| compound | space group | system | method | result |
|---|---|---|---|---|
| Bi2C3N6 | R-3c | - | GGA-PBEsol | volume per atom 17.8 Å3/atom |
| YZn4Ga2 | No. 65 | - | PET-MAD-S 1.6 (machine-learned potential) | lowest optical phonon frequency at Γ (imaginary shown as negative) -75.16 1/cm |
| Fe4Rh5Zn | No. 123 | (1 1 0) facet, film thickness 8.4 Å | GGA-PBEsol | DOS within ~0.2 eV of E_F 0.738 states/eV per atom; DOS spin polarization near E_F -32.24 %; maximum spin magnetic moment on a single atom 3.231 μB |
| Ag2CrO2 | No. 164 | (10-10) facet, film thickness 7.6 Å | HSE | DOS within ~0.2 eV of E_F 0.134 states/eV per atom; DOS spin polarization near E_F 37.10 %; maximum spin magnetic moment on a single atom 2.613 μB |
| Fe2CrCSn | P4/mmm | - | GGA-PBEsol | DOS within ~0.4 eV of E_F 0.919 states/eV per atom; DOS spin polarization near E_F -18.23 %; G_H 114.5 GPa; VRH-averaged elastic modulus E 288.0 GPa; elastic stiffness coefficient c11 364.2 GPa; elastic stiffness coefficient c12 71.31 GPa |
| RbLaTl2Br6 | No. 146 | Se_Br (2-fold site), doped with 16.7% selenium | r2SCAN+rVV10 | net spin magnetic moment per cell 1 μB; maximum spin magnetic moment on a single atom 0.384 μB |
| Na2MnSiSe4 | P-4 | - | PBEsol+DMFT | largest lasting magnetic moment of any d shell in the paramagnetic regime 4.791 μB; largest instantaneous d-electron local moment 4.813 μB |
| Zr2TiSe6 | No. 164 | Nb_Zr, substituted fraction x = 1/8 | rVV10 | DOS within ~0.4 eV of E_F 0.368 states/eV per atom |